| Compound | Symmetry | Functional | ΔH_f [eV per atom] |
|---|---|---|---|
| Pt₅RhY₂ | P4/mmm | DFT-PBE | -0.90 |
| Li4MnCl6F | I-4m2 | DFT (r2SCAN) | -1.97 |
| CuKF₄ | I4/mcm | DFT (r2SCAN) | -2.16 |
| MgLaIO₆ | P312 | DFT-PBE | -1.82 |